Calculated properties

MACE-MPA-0 (machine-learned potential) predicts that theta-Al2Cu [#140] has a ΔH_f of -0.15 eV atom⁻¹. Experimentally, it has a formation enthalpy of -9.75 kcal/mol (298 K). PET-OMat-S (machine-learned potential) predicts that antifluorite potassium hexachloroplatinate has a ΔH_f of -1.41 eV atom⁻¹. Measurements on it find a formation enthalpy of -1259 kJ/mol (298 K). SevenNet-0 (machine-learned potential) predicts that ordered ScInAl1.5Ga0.5O6 [#146] has a ΔH_f of -2.61 eV atom⁻¹. DFT-PBE predicts that HfSnGe2O8 [#82] (remark: doubtful: it includes the strain energy of another functional's geometry) has a ΔH_f of -2.03 eV atom⁻¹. DFT-PBEsol gives In4B2As5P [#1] a ΔH_f of 0.01 eV atom⁻¹. DFT-PBEsol predicts that CdZrO3 [R3c] has a ΔH_f of -2.52 eV atom⁻¹. DFT-PBEsol predicts that NaYS2 [R-3m] has a ΔH_f of -1.89 eV atom⁻¹. PBE+D3(BJ) gives a sheet of ScAgP2S6 [P-31c] (1 layer) a ΔH_f of -0.69 eV atom⁻¹.